{"compound": "C10H15As5Cu2FeI2", "space_group": "P-1", "method": "r2SCAN+rVV10", "mean Bader basin volume (Fe) [Å³]": 9.8, "mean Bader basin volume (Cu) [Å³]": 14.9, "mean Bader basin volume (C) [Å³]": 9.4, "mean Bader basin volume (As) [Å³]": 28.7, "mean Bader basin volume (H) [Å³]": 6.9, "mean Bader basin volume (I) [Å³]": 43.2}
{"compound": "CaRuRh2Ga4", "space_group": "R-3m", "method": "r2SCAN", "mean Bader basin volume (Ca) [Å³]": 14.6, "mean Bader basin volume (Ru) [Å³]": 16.1, "mean Bader basin volume (Rh) [Å³]": 21.1, "mean Bader basin volume (Ga) [Å³]": 15.4}
{"compound": "Zr2RuPt5", "space_group": "Pbam", "method": "r2SCAN", "mean Bader basin volume (Zr) [Å³]": 11.5, "mean Bader basin volume (Ru) [Å³]": 15.6, "mean Bader basin volume (Pt) [Å³]": 17.9}
{"compound": "Hf4GaC2Sb", "space_group": "P-6m2", "method": "r2SCAN", "mean Bader basin volume (Hf) [Å³]": 13.6, "mean Bader basin volume (Ga) [Å³]": 24.2, "mean Bader basin volume (C) [Å³]": 14.3, "mean Bader basin volume (Sb) [Å³]": 26.9}
{"compound": "Na4YbSi2Te6", "space_group": "C2", "method": "r2SCAN+rVV10", "mean Bader basin volume (Na) [Å³]": 10.3, "mean Bader basin volume (Yb) [Å³]": 18.3, "mean Bader basin volume (Si) [Å³]": 16.1, "mean Bader basin volume (Te) [Å³]": 49.3}
{"compound": "AgGaSnSe4", "space_group": "I-4", "method": "r2SCAN+rVV10", "mean Bader basin volume (Ag) [Å³]": 23.1, "mean Bader basin volume (Ga) [Å³]": 14.6, "mean Bader basin volume (Sn) [Å³]": 21.2, "mean Bader basin volume (Se) [Å³]": 31.6}
{"compound": "Ce6PaS12", "space_group": "R-3", "method": "r2SCAN+rVV10", "mean Bader basin volume (Ce) [Å³]": 20.1, "mean Bader basin volume (Pa) [Å³]": 18.7, "mean Bader basin volume (S) [Å³]": 30.1}
{"compound": "K4(O2)F6", "space_group": "P-1", "method": "r2SCAN", "mean Bader basin volume (K) [Å³]": 19.6, "mean Bader basin volume (O) [Å³]": 10.9, "mean Bader basin volume (F) [Å³]": 18.0}
{"compound": "Rb6AuI3Br2", "space_group": "C2/m", "method": "r2SCAN+rVV10", "mean Bader basin volume (Rb) [Å³]": 30.2, "mean Bader basin volume (Au) [Å³]": 54.1, "mean Bader basin volume (I) [Å³]": 62.8, "mean Bader basin volume (Br) [Å³]": 50.1}
{"compound": "CuAuGa2Te4", "space_group": "I-42m", "method": "r2SCAN+rVV10", "mean Bader basin volume (Cu) [Å³]": 16.7, "mean Bader basin volume (Au) [Å³]": 28.5, "mean Bader basin volume (Ga) [Å³]": 18.6, "mean Bader basin volume (Te) [Å³]": 35.8}
{"compound": "SrCa2", "space_group": "I4/mmm", "method": "r2SCAN", "mean Bader basin volume (Sr) [Å³]": 35.0, "mean Bader basin volume (Ca) [Å³]": 53.0}
{"compound": "Nb3Co3C", "space_group": "Fd-3m", "method": "r2SCAN", "mean Bader basin volume (Nb) [Å³]": 13.9, "mean Bader basin volume (Co) [Å³]": 13.2, "mean Bader basin volume (C) [Å³]": 10.8}
{"compound": "NaOH·H2O", "space_group": "Pbca", "method": "r2SCAN+rVV10", "mean Bader basin volume (Na) [Å³]": 8.5, "mean Bader basin volume (O) [Å³]": 18.5, "mean Bader basin volume (H) [Å³]": 1.9}
{"compound": "KSn2MoF8", "space_group": "P-1", "method": "r2SCAN+U", "mean Bader basin volume (K) [Å³]": 19.4, "mean Bader basin volume (Sn) [Å³]": 22.0, "mean Bader basin volume (Mo) [Å³]": 13.0, "mean Bader basin volume (F) [Å³]": 15.0}
{"compound": "YbBe2Si2", "space_group": "P4/nmm", "method": "r2SCAN", "mean Bader basin volume (Yb) [Å³]": 14.8, "mean Bader basin volume (Be) [Å³]": 3.0, "mean Bader basin volume (Si) [Å³]": 25.0}
{"compound": "CaAgAlF6", "space_group": "P-31c", "method": "r2SCAN", "mean Bader basin volume (Ag) [Å³]": 20.6, "mean Bader basin volume (Ca) [Å³]": 12.4, "mean Bader basin volume (Al) [Å³]": 3.0, "mean Bader basin volume (F) [Å³]": 14.8}
{"compound": "K2TlRhF6", "space_group": "Fm-3m", "method": "r2SCAN", "mean Bader basin volume (K) [Å³]": 23.2, "mean Bader basin volume (Tl) [Å³]": 25.5, "mean Bader basin volume (Rh) [Å³]": 11.9, "mean Bader basin volume (F) [Å³]": 16.7}
{"compound": "La6IrPt2Br3", "space_group": "C2/m", "method": "r2SCAN+rVV10", "mean Bader basin volume (La) [Å³]": 24.5, "mean Bader basin volume (Ir) [Å³]": 34.0, "mean Bader basin volume (Pt) [Å³]": 35.1, "mean Bader basin volume (Br) [Å³]": 36.7}
{"compound": "IrGa2", "space_group": "Cmcm", "method": "r2SCAN", "mean Bader basin volume (Ir) [Å³]": 20.5, "mean Bader basin volume (Ga) [Å³]": 12.7}
{"compound": "SrCa3Sn4O12", "space_group": "Pm", "method": "r2SCAN", "mean Bader basin volume (Sr) [Å³]": 15.3, "mean Bader basin volume (Ca) [Å³]": 11.7, "mean Bader basin volume (Sn) [Å³]": 9.7, "mean Bader basin volume (O) [Å³]": 13.6}
{"compound": "Ti5Si", "space_group": "R32", "method": "r2SCAN", "mean Bader basin volume (Ti) [Å³]": 14.7, "mean Bader basin volume (Si) [Å³]": 23.3}
{"compound": "Ti2TaC2", "space_group": "C2/c", "method": "r2SCAN", "mean Bader basin volume (Ti) [Å³]": 10.2, "mean Bader basin volume (Ta) [Å³]": 16.3, "mean Bader basin volume (C) [Å³]": 12.8}
{"compound": "C6H5AgN2S", "space_group": "P212121", "method": "r2SCAN+rVV10", "mean Bader basin volume (Ag) [Å³]": 22.6, "mean Bader basin volume (C) [Å³]": 11.0, "mean Bader basin volume (N) [Å³]": 17.8, "mean Bader basin volume (H) [Å³]": 6.6, "mean Bader basin volume (S) [Å³]": 25.6}
{"compound": "strontium yttrium niobate", "space_group": "Fm-3m", "method": "r2SCAN", "mean Bader basin volume (Sr) [Å³]": 18.0, "mean Bader basin volume (Y) [Å³]": 11.4, "mean Bader basin volume (Nb) [Å³]": 8.6, "mean Bader basin volume (O) [Å³]": 14.9}